Calculated properties

[rVV10] P₂Te₃ (C2/m): volume per atom = 27 Å³/atom
[BEEF-vdW] BiPd₆Y (P4/mmm): volume per atom = 18 Å³/atom